First-principles data

the dissociative attachment process e + CI3 → I⁻ + CI2 in the gas phase was studied in CCSD(T)//ωB97X-D3(BJ) (remark: not checked against measurements), where its thermochemical threshold energy at 0 K equals -1.13 eV.
Within r²SCAN, F on O's site next to interstitial H in α-quartz SiO2 (P3221) (charge 0, C1 symmetry, local vibrational mode: the highest of 4, mainly a stretch of Si-H) is found to have a share of the mode's kinetic energy (on the defect's H) of 0.97, a share of the mode's kinetic energy (on a Si 1.44 Å from the defect's H) of 0.03 and an angle of the motion from the c axis (for the defect's H) of 63 degrees.
Within ωB97M-V/SMD//B3LYP-D4 with 12 explicit outer waters, [Co(NH3)2(H2O)4]2+ = [Co(NH3)2(OH)(H2O)3]+ + H+ (aqueous) (remark: this method missed its lab check; the method's mean absolute error on like measurements is 1.6 log units) is found to have a pKa at 25 °C of 9.2 and a standard Gibbs energy of reaction at 25 °C of 52.6 kJ/mol.
Zr at the Σ17 (410)[001] symmetric tilt grain boundary in fcc Cu (substituting on the most compressed Cu site, one solute atom per 0.79 nm²) was studied in r²SCAN (remark: this method missed its lab check), where its segregation energy from a substitutional site in bulk Cu (negative if bound) equals 0.77 eV.
An O atom (bonded to 4 Zn at 1.90 to 2.01 Å) in amorphous multicomponent oxide with In, Ga and Zn cations in a mole ratio of 1:1:4 (defect-free, melt-quenched sample 3) was studied in r²SCAN with semicore states (remark: such values missed their lab check; a learned potential made the glass), where its quadrupole coupling C_Q of ¹⁷O equals -1.39 MHz.
the gas-phase dissociation CF2=CFCH=CH2⁺ → CH2CHCFCF + F⁺ (parent molecule: 1,1,2-trifluoro-1,3-butadiene) was studied in ωB97M-V//ωB97X-D3(BJ) (remark: not checked against measurements), where its dissociation energy at 0 K equals 14.24 eV.
the aqueous cleavage of the Si-O bond of Si-OH at a corner of the cube Si8O12, whose other corners bear H (a cluster model of SiO2) by HF with H3O⁺ (3 further explicit waters, etchant at 1 mol/L, its parts already together, an alternative to the lowest path found, associative path) was studied in LC-ωPBE-D3(BJ)/SMD//B3LYP-D4 (remark: this method missed its lab check), where its Gibbs energy barrier at 25 °C (largest rise from the reactants or any minimum reached first) equals 84.1 kJ/mol.
An In atom (neighbours O at 2.10, 2.11, 2.11, 2.15 and 2.23 Å; nearest metal Zn at 3.03 Å; 5.03 Å from the defect) at an O vacancy (charge +1; the missing O was bonded to 3 In and 1 Ga; nearest metals In at 1.8 Å, Ga at 2.0 Å, In at 2.5 Å, In at 2.6 Å and Zn at 3.2 Å) in reduced-density amorphous InGaZnO4 (ρ = 5.53 g cm⁻³) was studied in LAK on r²SCAN geometries (remark: not checked against measurements; a learned potential made the glass; the isotropic part lacks core polarization; this form is never the stable one in HSE06), where its isotropic ¹¹⁵In hyperfine coupling equals 136 MHz, its principal ¹¹⁵In hyperfine value (smallest in size) equals 132 MHz, its principal ¹¹⁵In hyperfine value (middle in size) equals 132 MHz and its principal ¹¹⁵In hyperfine value (largest in size) equals 143 MHz.